DFT results

- KSrRhH6 (#216), neutral hydrogen vacancy (V_H), 36-atom cell: DFT-LDA M_tot per cell 1 μB, maximum site-projected spin moment 0.323 μB
- (100) V3Mo8 surface (#12), 9.4 Å film: BEEF-vdW average DOS within approximately ±0.2 eV of the Fermi level 0.845 states/eV per atom
- Os2SiGe (P21): r2SCAN meta-GGA (remark: doubtful) hole eff. mass (directional harmonic avg.) 0.791 m0
- (100) Ti2Ru surface (#139), 7.6 Å film: BEEF-vdW E_vac − EF 3.81 eV
- Li7AuN2 (#65), substitutional carbon on the nitrogen site (C_N), 1 in 12: r2SCAN meta-GGA substitution energy 3.71 eV
- RhAl8 (I4/mmm), (100) surface, 12.6 Å film: r2SCAN meta-GGA average DOS within approximately ±0.2 eV of the Fermi level 0.426 states/eV per atom
- Cd2SnS2Se (P3m1), (11-20) surface, 7.9 Å film: HISS electron affinity χ 3.63 eV
- (001) silver(I) selenate surface (#70), 6.3 Å film: DFT (PBEsol) electron affinity χ 5.67 eV